Ni<sub>3</sub>As<sub>2</sub>Te<sub>2</sub> in C2/m was studied in MS-B86bl (remark: doubtful: the average over energy may be far from the value at the Fermi level itself, and can even change the other way), where its density of electronic states g(E) within roughly 0.2 eV on either side of the Fermi level equals 0.542 states/eV per atom.
Within PBEsol, Al2NiAg3 in C2/m is found to have a volume per atom of 15.2 A^3/atom.
SrB<sub>2</sub>S<sub>4</sub> in R-3 was studied in rSCAN, where its computed band gap equals 3.32 eV.
TiFeO<sub>3</sub> in R-3c was studied in MACE-MPA-0 (machine-learned potential) (remark: not the ground state; doubtful: it relaxed to a cell whose proportions differ from the given one's by over 8%), where its elastic stiffness constant C<sub>11</sub> equals 128.0 GPa, its elastic stiffness constant C<sub>12</sub> equals 253.7 GPa, its elastic stiffness constant C<sub>13</sub> equals 92.68 GPa, its elastic stiffness constant C<sub>33</sub> equals 133.2 GPa and its elastic stiffness constant C<sub>44</sub> equals 17.16 GPa.
Within HSE06, chalcopyrite AgGaS2 in I-42d (-0.8% biaxial strain in the (110) plane) is found to have an out-of-plane strain ε<sub>⊥</sub> for the (110) orientation of 0.722 %.
LaAlBi<sub>2</sub> in P6/mmm was studied in PBEsol, where its volume per atom equals 29.0 A^3/atom.
CaLaMn<sub>4</sub>Ge<sub>4</sub> in P4/mmm was studied in r2SCAN (remark: doubtful), where its elastic stiffness constant C<sub>44</sub> equals 54.94 GPa, its Hill-averaged Poisson ratio equals 0.211, its aggregate compressional wave velocity V<sub>P</sub> equals 4.961 km/s, its shear sound speed (polycrystalline) equals 3.003 km/s and its Θ<sub>D</sub> (elastic) equals 365.5 K.
Within r2SCAN, Fe<sub>4</sub>Pd<sub>3</sub>Ni in I4/mmm is found to have a density of electronic states g(E) within roughly 0.2 eV on either side of the Fermi level of 0.574 states/eV per atom, a spin polarisation near the Fermi level of -55.46 % and a largest local spin magnetic moment μ<sub>spin</sub> of 3.088 μ_B.
Within r2SCAN, CoSnF<sub>6</sub> in R-3 is found to have a computed band gap of 1.90 eV.
Within MS2, Sr2Sn in Pnma is found to have a hole eff. mass (directional harmonic avg.) of 0.296 m_e.
Cr<sub>2</sub>GaC MAX phase (-3% biaxial strain in the (0001) plane) was studied in PET-MAD-S 1.6 (machine-learned potential), where its elastic strain energy equals 24.23 meV atom⁻¹ and its average in-plane normal stress (+ tensile, − compressive) equals -12.23 GPa.
Within HSE06+D3, C<sub>4</sub>H<sub>10</sub>N<sub>2</sub>O<sub>2</sub> in Pnma (-0.8% biaxial strain in the (100) plane) is found to have a maximum first-shell bond length around oxygen of 1.261 Å and an out-of-plane strain ε<sub>⊥</sub> for the (100) orientation of 0.818 %.
Within EAM (force field), AuCu3 in I4/mmm (+3% uniaxial strain along [001]) is found to have an elastic strain energy of 3.092 meV atom⁻¹ and a uniaxial stress (tension positive) of 2.633 GPa.
Within PBEsol+DMFT, TiTa4Mo in F-43m is found to have a computed band gap of 0.00 eV.
InSn3 in I-42d was studied in HSE06, where its enthalpy of formation equals 0.09 eV per atom.
CsLiInBi in R3m was studied in PBEsol (remark: doubtful: the gap is so narrow that the bands may be inverted), where its conduction-band effective mass equals 0.34 m_e.